LDA+U predicts that Gd3RbTl2S6 in C2/m (remark: doubtful: it includes the strain energy of another functional's geometry) has an energy of mixing from GdTlS2 and GdRbS2 in the R-3m structure of -3.182 meV/atom.